[r2SCAN+U] monoclinic vanadium trioxide: calculated density = 4.91 g/cm^3 [measured: V2O3 (R-3c): density = 4.87 g/cm³ (293 K)]